Computed values

Task: estimate the LAK ΔSCF on r2SCAN geometries result for an In atom (neighbours O at 2.06, 2.07, 2.16 and 2.21 Å; H at 1.84 Å; nearest metal In at 3.24 Å; 1.84 Å from the defect) at an O vacancy holding two H (charge 0; as one H on metal and a hydroxyl; the missing O was bonded to 3 In; nearest metals In at 2.0 Å, In at 2.2 Å, In at 2.3 Å, Zn at 3.0 Å and In at 3.2 Å) in InGaZnO₄ in the amorphous phase (remark: not checked against measurements; a learned potential made the glass; includes a lasting rearrangement of the glass).
Answer: ΔBE(In 3d) relative to the In mean in the defect-free film -0.04 eV

Q: What does LAK ΔSCF on r2SCAN geometries give for an In atom (with a share of the trapped electrons; neighbours O at 2.11, 2.19, 2.20 and 2.22 Å; nearest metal In at 2.96 Å; 1.9 Å from the defect) at an O vacancy (charge 0; the missing O was bonded to 4 In; nearest metals In at 1.8 Å, In at 1.9 Å, In at 1.9 Å, In at 3.6 Å and In at 3.7 Å) in amorphous In-Ga-Zn oxide (In:Ga:Zn = 5:1:3) (remark: not checked against measurements; a learned potential made the glass)?
A: The ΔBE(In 3d) relative to the In mean in the defect-free film is -0.16 eV.

Task: estimate the r2SCAN ΔSCF result for an In atom (neighbours O at 2.03, 2.06, 2.09 and 2.10 Å; nearest metal Zn at 2.94 Å; 3.07 Å from the defect) at interstitial H (charge +1; as a hydroxyl; nearest metals In at 2.6 Å, In at 2.7 Å, In at 3.0 Å, In at 3.1 Å and In at 3.1 Å) in amorphous ternary oxide containing indium and zinc in a mole ratio of 2 to 1 (remark: not checked against measurements; a learned potential made the glass; includes a lasting rearrangement of the glass; without the cell's charged background, about 0.2 eV higher per unit of positive charge).
Answer: ΔBE(In 3d) relative to the In mean in the defect-free film -0.04 eV

Task: estimate the r2SCAN ΔSCF result for an In atom (with a share of the trapped electrons; neighbours O at 2.14, 2.19 and 2.23 Å; nearest metal Ga at 2.99 Å; 1.63 Å from the defect) at an O vacancy (charge 0; the missing O was bonded to 1 In and 2 Ga; nearest metals In at 1.6 Å, Ga at 1.8 Å, Ga at 2.1 Å, In at 2.9 Å and In at 3.6 Å) in non-crystalline In–Ga–Zn oxide with [In]:[Ga]:[Zn] = 2:3:1 (remark: not checked against measurements; a learned potential made the glass).
Answer: ΔBE(In 3d) relative to the In mean in the defect-free film -0.78 eV

Task: estimate the HSE06 ΔSCF on r2SCAN geometries result for an In atom (with a share of the trapped electrons; neighbours O at 2.09, 2.13 and 2.16 Å; nearest metal In at 2.85 Å; 2.69 Å from the defect) at interstitial H (charge -1; as a hydroxyl; nearest metals Ga at 2.4 Å, In at 2.7 Å, In at 2.7 Å, In at 2.9 Å and In at 3.1 Å) in amorphous In-Ga-Zn oxide (In:Ga:Zn = 4:1:1) (remark: not checked against measurements; a learned potential made the glass; metals trap two of the electrons, and in HSE06 such forms are almost never as stable as charge +1; includes a lasting rearrangement of the glass; without the cell's charged background, about 0.2 eV higher per unit of positive charge).
Answer: ΔBE(In 3d) relative to the In mean in the defect-free film 0.64 eV

Q: What does HSE06 ΔSCF on r2SCAN geometries give for an In atom (neighbours O at 2.07, 2.10, 2.34 and 2.52 Å; H at 1.80 Å; nearest metal In at 3.25 Å; 1.8 Å from the defect) at an O vacancy holding two H (charge 0; as two H on metals; the missing O was bonded to 2 In and 1 Zn; nearest metals Zn at 2.0 Å, In at 2.2 Å, In at 2.5 Å, Zn at 2.7 Å and In at 3.5 Å) in amorphous ternary oxide containing indium and zinc in a mole ratio of 5 to 1 (remark: not checked against measurements; a learned potential made the glass; includes a lasting rearrangement of the glass)?
A: The ΔBE(In 3d) relative to the In mean in the defect-free film is 0.12 eV.

Task: estimate the r2SCAN ΔSCF result for an In atom (neighbours O at 2.14, 2.18, 2.20, 2.21, 2.27 and 2.27 Å; nearest metal Ga at 2.99 Å) in amorphous In-Ga-Zn oxide (In:Ga:Zn = 3:2:1) (defect-free, quenched sample 7) (remark: not checked against measurements; a learned potential made the glass).
Answer: ΔBE(In 3d) relative to the In mean in the defect-free film -0.23 eV

Task: estimate the LAK ΔSCF on r2SCAN geometries result for an In atom (with a share of the trapped electrons; neighbours O at 2.13, 2.13 and 2.18 Å; nearest metal Ga at 2.60 Å; 2.73 Å from the defect) at interstitial H (charge -1; as a hydroxyl; nearest metals In at 2.7 Å, In at 2.7 Å, In at 2.7 Å, In at 2.8 Å and Ga at 3.1 Å) in non-crystalline In–Ga–Zn oxide with [In]:[Ga]:[Zn] = 3:1:1 (remark: not checked against measurements; a learned potential made the glass; metals trap two of the electrons, and in HSE06 such forms are almost never as stable as charge +1; includes a lasting rearrangement of the glass; without the cell's charged background, about 0.2 eV higher per unit of positive charge).
Answer: ΔBE(In 3d) relative to the In mean in the defect-free film 0.13 eV

Task: estimate the r2SCAN ΔSCF result for an In atom (neighbours O at 2.12, 2.15, 2.15, 2.18 and 2.34 Å; nearest metal Zn at 2.99 Å) in amorphous In-Ga-Zn oxide (In:Ga:Zn = 5:1:6) (defect-free, quenched sample 6) (remark: not checked against measurements; a learned potential made the glass).
Answer: ΔBE(In 3d) relative to the In mean in the defect-free film -0.04 eV

Task: estimate the HSE06 ΔSCF on r2SCAN geometries result for an In atom (with a share of the trapped electrons; neighbours O at 2.15, 2.25, 2.27 and 2.55 Å; nearest metal Zn at 2.73 Å; 1.64 Å from the defect) at an O vacancy with one H 3.6 Å away (charge -1; as H on metal; the missing O was bonded to 4 Zn; the metals nearest to the vacant site are Zn at 1.6 Å, In at 1.6 Å, Zn at 1.9 Å, Zn at 3.3 Å and Zn at 3.5 Å) in non-crystalline In–Ga–Zn oxide with [In]:[Ga]:[Zn] = 1:3:6 (remark: not checked against measurements; a learned potential made the glass; metals trap two of the electrons, and in HSE06 such forms are almost never as stable as charge +1; without the cell's charged background, about 0.2 eV higher per unit of positive charge).
Answer: ΔBE(In 3d) relative to the In mean in the defect-free film -0.22 eV

Task: estimate the LAK ΔSCF on r2SCAN geometries result for an In atom (neighbours O at 2.05, 2.06, 2.11 and 2.23 Å; H at 2.10 Å; nearest metal In at 3.30 Å; 2.1 Å from the defect) at an O vacancy holding two H (charge +2; as one H on metal and a hydroxyl; the missing O was bonded to 4 In; nearest metals In at 2.2 Å, In at 2.2 Å, In at 2.2 Å, In at 2.7 Å and In at 3.8 Å) in amorphous ternary oxide containing indium and gallium in a mole ratio of 3 to 1 (remark: not checked against measurements; a learned potential made the glass; without the cell's charged background, about 0.2 eV higher per unit of positive charge).
Answer: ΔBE(In 3d) relative to the In mean in the defect-free film 0.58 eV

Q: What does HSE06 ΔSCF on r2SCAN geometries give for an In atom (neighbours O at 2.09, 2.12, 2.17 and 2.19 Å; H at 1.80 Å; nearest metal In at 3.29 Å; 1.8 Å from the defect) at an O vacancy holding one H (charge -1; as H on metal; the missing O was bonded to 3 In and 1 Zn; nearest metals In at 2.0 Å, Zn at 2.4 Å, In at 2.4 Å, In at 2.5 Å and Zn at 2.9 Å) in non-crystalline In–Ga–Zn oxide with [In]:[Ga]:[Zn] = 2:1:3 (remark: not checked against measurements; a learned potential made the glass; metals trap two of the electrons, and in HSE06 such forms are almost never as stable as charge +1; includes a lasting rearrangement of the glass; without the cell's charged background, about 0.2 eV higher per unit of positive charge)?
A: The ΔBE(In 3d) relative to the In mean in the defect-free film is 0.40 eV.

Task: estimate the LAK ΔSCF on r2SCAN geometries result for an In atom (with a share of the trapped electrons; neighbours O at 2.12, 2.14, 2.16 and 2.45 Å; nearest metal Zn at 2.75 Å; 3.15 Å from the defect) at interstitial H (charge -1; as a hydroxyl; nearest metals Zn at 2.4 Å, Zn at 2.4 Å, Ga at 2.8 Å, In at 2.9 Å and Ga at 3.0 Å) in non-crystalline In–Ga–Zn oxide with [In]:[Ga]:[Zn] = 2:1:1 (remark: not checked against measurements; a learned potential made the glass; it may ionize in a larger cell; metals trap two of the electrons, and in HSE06 such forms are almost never as stable as charge +1; without the cell's charged background, about 0.2 eV higher per unit of positive charge).
Answer: ΔBE(In 3d) relative to the In mean in the defect-free film -0.31 eV

Task: estimate the HSE06 ΔSCF on r2SCAN geometries result for an In atom (neighbours O at 2.08, 2.14, 2.17, 2.17, 2.24 and 2.29 Å; nearest metal Ga at 3.23 Å; 2.13 Å from the defect) at an O vacancy (charge +2; the missing O was bonded to 3 In; nearest metals In at 1.8 Å, In at 2.1 Å, In at 2.5 Å, In at 3.3 Å and Ga at 3.3 Å) in amorphous ternary oxide containing indium and gallium in a mole ratio of 2 to 1 (remark: not checked against measurements; a learned potential made the glass; includes a lasting rearrangement of the glass; without the cell's charged background, about 0.2 eV higher per unit of positive charge).
Answer: ΔBE(In 3d) relative to the In mean in the defect-free film -0.48 eV

Q: What does LAK ΔSCF on r2SCAN geometries give for an In atom (with a share of the trapped electrons; neighbours O at 2.12, 2.15, 2.21 and 2.23 Å; nearest metal In at 2.74 Å; 3.24 Å from the defect) at interstitial H (charge -1; as a hydroxyl; nearest metals Ga at 2.3 Å, Zn at 2.5 Å, Zn at 3.0 Å, In at 3.2 Å and Zn at 3.4 Å) in non-crystalline In–Ga–Zn oxide with [In]:[Ga]:[Zn] = 1:3:2 (remark: not checked against measurements; a learned potential made the glass; metals trap two of the electrons, and in HSE06 such forms are almost never as stable as charge +1; without the cell's charged background, about 0.2 eV higher per unit of positive charge)?
A: The ΔBE(In 3d) relative to the In mean in the defect-free film is -0.65 eV.

Q: What does LAK ΔSCF on r2SCAN geometries give for an In atom (with a share of the trapped electrons; neighbours O at 2.12, 2.12, 2.23 and 2.23 Å; nearest metal In at 2.88 Å; 3.61 Å from the defect) at an O vacancy (charge 0; the missing O was bonded to 3 In; nearest metals In at 2.1 Å, In at 2.2 Å, In at 2.8 Å, In at 3.6 Å and In at 3.6 Å) in amorphous In-Ga-Zn oxide (In:Ga:Zn = 10:1:1) (remark: not checked against measurements; a learned potential made the glass; it may ionize in a larger cell; includes a lasting rearrangement of the glass)?
A: The ΔBE(In 3d) relative to the In mean in the defect-free film is -0.21 eV.

Task: estimate the r2SCAN ΔSCF result for an In atom (with a share of the trapped electrons; neighbours O at 2.12, 2.13, 2.13 and 2.51 Å; nearest metal Ga at 2.53 Å; 3.01 Å from the defect) at interstitial H (charge -1; as a hydroxyl; nearest metals Ga at 2.2 Å, Ga at 2.4 Å, In at 2.7 Å, In at 3.0 Å and Ga at 3.2 Å) in amorphous In-Ga oxide (In:Ga = 1:5) (remark: not checked against measurements; a learned potential made the glass; metals trap two of the electrons, and in HSE06 such forms are almost never as stable as charge +1; includes a lasting rearrangement of the glass; without the cell's charged background, about 0.2 eV higher per unit of positive charge).
Answer: ΔBE(In 3d) relative to the In mean in the defect-free film -0.07 eV

Task: estimate the HSE06 ΔSCF on r2SCAN geometries result for an In atom (with a share of the trapped electrons; neighbours O at 2.10, 2.10, 2.44 and 2.47 Å; nearest metal Ga at 2.66 Å; 1.86 Å from the defect) at an O vacancy (charge 0; the missing O was bonded to 1 In and 2 Ga; nearest metals Ga at 1.6 Å, In at 1.9 Å, Ga at 2.4 Å, Zn at 2.8 Å and In at 3.6 Å) in non-crystalline In–Ga–Zn oxide with [In]:[Ga]:[Zn] = 1:2:1 (remark: not checked against measurements; a learned potential made the glass).
Answer: ΔBE(In 3d) relative to the In mean in the defect-free film -0.14 eV

Task: estimate the LAK ΔSCF on r2SCAN geometries result for an In atom (with a share of the trapped electrons; neighbours O at 2.13 and 2.21 Å; nearest metal Ga at 3.15 Å; 2.82 Å from the defect) at interstitial H (charge -1; as a hydroxyl; nearest metals Ga at 2.4 Å, In at 2.7 Å, In at 2.8 Å, Ga at 3.0 Å and Ga at 3.1 Å) in amorphous ternary oxide containing indium and gallium in a mole ratio of 1 to 1 (remark: not checked against measurements; a learned potential made the glass; it may ionize in a larger cell; metals trap two of the electrons, and in HSE06 such forms are almost never as stable as charge +1; without the cell's charged background, about 0.2 eV higher per unit of positive charge).
Answer: ΔBE(In 3d) relative to the In mean in the defect-free film -0.92 eV

Task: estimate the LAK ΔSCF on r2SCAN geometries result for the nearest metal to an H on metal at interstitial H (charge -1) in non-crystalline In–Ga–Zn oxide with [In]:[Ga]:[Zn] = 2:1:2 (remark: not checked against measurements; a learned potential made the glass; without the cell's charged background, about 0.2 eV higher per unit of positive charge; some sites aren't minima in HSE06; some sites include a lasting rearrangement of the glass; most sites probably have a lower form).
Answer: In 3d XPS binding-energy shift from the element's average in the defect-free film (mean over 7 In-occupied sites) -0.07 eV, lowest shift in In 3d core-electron binding energy (ΔCEBE) among 7 indium sites, measured from the indium mean in the defect-free film -0.47 eV, In 3d chemical shift with respect to the average In 3d binding energy in the defect-free film, highest of 7 sites where that atom is indium 0.19 eV, mean In 3d binding-energy shift of the 3 sites coordinated by 4 O and 1 H, referenced to the mean for In in the defect-free film -0.14 eV and mean In 3d binding-energy shift of the 3 sites coordinated by 5 O and 1 H, referenced to the mean for In in the defect-free film -0.10 eV